Crystal & Symmetry & Theory & σ_abs/V for a small spherical nanoparticle in water at λ = 400–700 nm [μm²/μm³] & σ_abs/V for a small spherical nanoparticle in water at λ = 700–1350 nm [μm²/μm³] \\
\hline
Y3MgC4 & Immm & r²SCAN & 25 & 8.1 \\
Li5MgAu6 & #10 & r²SCAN & 14 & 2.9 \\
scandium monoselenide (ScSe) & #63 & r2SCAN+rVV10 & 23 & 8.1 \\
ScAgAl2 & #123 & r²SCAN & 18 & 6.4 \\
ZrZn5 & #191 & r²SCAN & 12 & 5.0 \\
La4AuBr5 & #12 & r2SCAN+rVV10 & 18 & 14 \\
WRuIr2 & #40 & r²SCAN & 5.7 & 2.9 \\
CoNiPt2 & #65 & r²SCAN & 13 & 3.6 \\
Mg5HfPd6 & #71 & r²SCAN & 25 & 4.0 \\
Sc2Rh5CuB2 & #127 & r²SCAN & 14 & 4.6 \\
La2Ag2Al3 & #12 & r²SCAN & 18 & 5.0 \\
Sc2PdGe3 & Cm & r²SCAN & 13 & 4.9 \\
Ti4InBi & #65 & r²SCAN & 13 & 4.4 \\
V4RuIr5 & #123 & r²SCAN & 7.9 & 3.5 \\
YPt4Ga2Al & #166 & r²SCAN & 24 & 3.5 \\
Mg3Sn2 & #167 & r²SCAN & 5.6 & 1.3 \\
niobium digermanide (NbGe2) & #181 & r²SCAN & 7.6 & 3.1 \\
YCoP & P63/mmc & r²SCAN & 30 & 5.7 \\
WTeS & #216 & r²SCAN & 10 & 7.9 \\
HfNbZn4 & #216 & r²SCAN & 15 & 5.1 \\
Y4Mg2C & #65 & r²SCAN & 21 & 6.1 \\
NbRh5Zn2 & #139 & r²SCAN & 8.0 & 3.1 \\
SrPdGaSi2 & #119 & r²SCAN & 13 & 7.0 \\
Sr2PdBi3 & #25 & r2SCAN+rVV10 & 14 & 7.9 \\